Crystal  System  Method  Remark  Result
amorphous SiO₂ with 4.1 OH/nm²  reaction Ru(tmm)(CO)3 → Ru(tmm)(CO)2* + CO (Ru(tmm)(CO)3 = tricarbonyl(trimethylenemethane)ruthenium) at a full inhibitor layer of (dimethylamino)dimethyl(octyl)silane (bound by SiMe2(nOct)(NMe2) + H* → SiC10H23* + C2H7N; 2.8 per nm²), less one molecule per cell,, lateral cell area 1.45 nm², under 10 Pa of gas  transition-state theory on rev-vdW-DF2//r²SCAN+rVV10  not checked against measurements; an unconfirmed saddle; one patch of a glass that a learned potential made; the reference layer relaxed to a lower form; the slab has a lower form; with estimated vibrations  Arrhenius activation energy of the surface reaction starting from the adsorbed state at 250 °C 1.86 eV; base-10 logarithm of the unimolecular rate constant from the adsorbed state in s⁻¹ at 250 °C -6.0; log10(k_rev/s⁻¹) at 250 °C 9.9; log10 γ (γ = reaction probability per collision) at 250 °C -18.7
amorphous WO₃ with 4.1 × 10¹⁴ OH/cm² (model of W native oxide)  reaction O-H* + HfCl4 → O-HfCl3* + HCl at a full inhibitor layer of butylphosphonic acid (bound by BuPO3H2 + OH* → PC4H10O3* + H2O; 1.4 per nm²), lateral cell area 1.46 nm², under 10 Pa of gas  transition-state theory on ωB97M-V//r²SCAN+rVV10  not checked against measurements; one patch of a glass that a learned potential made; with estimated vibrations  log₁₀ of the net reaction rate per surface site (s⁻¹) at 150 °C, side reactions ignored 3.6; log₁₀ of the net reaction rate per surface site (s⁻¹) at 250 °C, side reactions ignored 3.5; log₁₀ of the net reaction rate per surface site (s⁻¹) at 350 °C, side reactions ignored 3.0
bare W(110)  reaction [C6H6N]* + TaCl5 → Cl* + [C6H6N]TaCl4* at a full inhibitor layer of aniline (bound by aniline → C6H6N* + ½ H2; 2.7 per nm²), 1.48 nm² cell, gas at 10 Pa  transition-state theory on r²SCAN+rVV10  not checked against measurements; an unconfirmed saddle; the product can fall back, so it assumes a further step that takes 1 s; with estimated vibrations  log₁₀ of the net reaction rate per surface site (s⁻¹) at 250 °C, side reactions ignored -1.1; log₁₀ of the net reaction rate per surface site (s⁻¹) at 400 °C, side reactions ignored -4.0; log₁₀ of the net reaction rate per surface site (s⁻¹) at 550 °C, side reactions ignored -5.8
amorphous HfO₂ with 6.7 OH/nm²  reaction [C6H6N]* + Hf(OiPr)4 → OiPr* + [C6H6N]Hf(OiPr)3 (Hf(OiPr)4 = tetraisopropoxohafnium) at a full inhibitor layer of aniline (bound by aniline + OH* → C6H6N* + H2O; 4.2 per nm²), less one molecule per cell,, lateral cell area 1.19 nm², under 10 Pa of gas  transition-state theory on rev-vdW-DF2//r²SCAN+rVV10  not checked against measurements; from a constrained structure, not a true saddle; one patch of a glass that a learned potential made; with estimated vibrations  log10 γ (γ = reaction probability per collision) at 250 °C -9.9
amorphous InGaZnO₄ with 6.9 OH/nm²  reaction O-H* + Ru(dmbd)(CO)3 → O-Ru(CO)3(dmbd·H)* (Ru(dmbd)(CO)3 = tricarbonyl(2,3-dimethylbutadiene)ruthenium), lateral cell area 1.16 nm², under 10 Pa of gas  transition-state theory on rev-vdW-DF2//r²SCAN+rVV10  this method missed its lab check on sticking probabilities; a lower path may exist; one patch of a glass that a learned potential made; the product can fall back, so it assumes a further step that takes 1 s; the slab has a lower form; with estimated vibrations  log₁₀ of the net reaction rate per surface site (s⁻¹) at 150 °C, side reactions ignored -20.7; log₁₀ of the net reaction rate per surface site (s⁻¹) at 250 °C, side reactions ignored -19.7; log₁₀ of the net reaction rate per surface site (s⁻¹) at 350 °C, side reactions ignored -19.0; log₁₀ of the net reaction rate per surface site (s⁻¹) at 450 °C, side reactions ignored -18.5
amorphous MoO₃ with an OH density of 4.1 nm⁻², as a model of native Mo oxide  reaction O-[C3H9Si]* + MoCl5 → O-MoCl4* + [C3H9Si]Cl at a full inhibitor layer of (dimethylamino)trimethylsilane (bound by SiMe3(NMe2) + H* → SiC3H9* + C2H7N; 2.7 per nm²), lateral cell area 1.46 nm², under 10 Pa of gas  transition-state theory on r²SCAN+rVV10  not checked against measurements; an unconfirmed saddle; one patch of a glass that a learned potential made; with estimated vibrations  log10 of the prefactor of the reaction from the adsorbed state in s⁻¹ at 400 °C 13.2; base-10 logarithm of the unimolecular rate constant from the adsorbed state in s⁻¹ at 400 °C -8.4
amorphous TiO2 with 4.1 OH per nm², carrying the product of O-H* + RuCpEt(CO)2 → O-Ru(C5H5)(CO)2* + C2H6  reaction Ru(C5H5)(CO)2* + H2 → RuH(C5H5)(CO)2* + H* (with that H on an atom that held the fragment), 1.46 nm² cell, gas at 10 Pa  transition-state theory on r²SCAN+rVV10  not checked against measurements; one patch of a glass that a learned potential made  Arrhenius activation energy of the surface reaction starting from the adsorbed state at 250 °C 1.30 eV; log10 of the prefactor of the reaction from the adsorbed state in s⁻¹ at 250 °C 11.7; base-10 logarithm of the unimolecular rate constant from the adsorbed state in s⁻¹ at 250 °C -0.8; log10 of the forward rate per site in s⁻¹ at 250 °C, ignoring the reverse reaction -8.8
bare TiN(100)  reaction Mo(CO)6 → Mo(CO)5* + CO* at a full inhibitor layer of acetylacetone (enol) (bound by Hacac → C5H7O2* + ½ H2; 3.4 per nm²), 1.78 nm² cell, gas at 10 Pa  transition-state theory on optB88-vdW//r²SCAN+rVV10  not checked against measurements; with estimated vibrations  log10(k_rev/s⁻¹) at 250 °C 11.8
Cu (111), bare  reaction Ru(tmm)(CO)3 → Ru(CO)3* + tmm* (Ru(tmm)(CO)3 = tricarbonyl(trimethylenemethane)ruthenium) at a full inhibitor layer of 2,2,6,6-tetramethyl-3,5-heptanedione (enol) (bound by Hthd → C11H19O2* + ½ H2; 1.3 per nm²), lateral cell area 1.48 nm², under 10 Pa of gas  transition-state theory on rev-vdW-DF2//r²SCAN+rVV10  not checked against measurements; a higher saddle may lie on the way; from a constrained structure, not a true saddle; the inhibitors move aside, over an unknown barrier; the product can fall back, so it assumes a further step that takes 1 s; the top may be a constrained point on the way into the layer; with estimated vibrations  log₁₀ of the net reaction rate per surface site (s⁻¹) at 150 °C, side reactions ignored -6.0; log₁₀ of the net reaction rate per surface site (s⁻¹) at 250 °C, side reactions ignored -7.0
OH-covered wurtzite CoO(0001) (5.7 bridging OH/nm²) as a model for the native oxide on Co  reaction Mo(PhEt)2 → Mo(PhEt)* + PhEt (Mo(PhEt)2 = bis(ethylbenzene)molybdenum), lateral cell area 1.40 nm², under 10 Pa of gas  transition-state theory on HSE06-D3(BJ)//r²SCAN+rVV10  r2SCAN+rVV10 missed its lab check on sticking probabilities; a lower path may exist  Arrhenius activation energy of the surface reaction starting from the adsorbed state at 250 °C 1.17 eV; base-10 logarithm of the unimolecular rate constant from the adsorbed state in s⁻¹ at 250 °C 1.9; log10(k_rev/s⁻¹) at 250 °C 5.0; log10 γ (γ = reaction probability per collision) at 250 °C -7.0
Cu2O(100) with 5.6 bridging OH per nm² (a model of copper's native oxide)  reaction O-H* + MoO2(acac)2 → O-MoO2(acac)* + Hacac (MoO2(acac)2 = bis(acetylacetonato)dioxomolybdenum), 1.43 nm² cell  r²SCAN+rVV10  crowded by its periodic images; the saddle covers only part of the step  dTS(H–O) of the bond formed in the reaction 1.83 Å; dTS(Mo–O) of the bond formed in the reaction 2.20 Å; dTS(O–H) of the bond cleaved in the reaction 0.98 Å; shorter of the two scissile molybdenum–oxygen bond distances at the transition state 2.08 Å; longer of the two scissile Mo–O bond lengths in the TS geometry 2.83 Å; lower bound on the imaginary frequency of the transition state 74 cm^-1
amorphous RuO₂ film on Ru(0001) bearing 3.8 OH/nm² (model of the native oxide on Ru)  reaction Ta(NMe2)5 → C10H29N5Ta* + H* (by C-H scission; Ta(NMe2)5 = pentakis(dimethylamido)tantalum), 1.57 nm² supercell  RPBE//r²SCAN+rVV10  not checked against measurements; its electronic state is in doubt; one patch of a glass that a learned potential made; other bonds change too  reaction energy to the adsorbed products, relative to the separated reactants 1.42 eV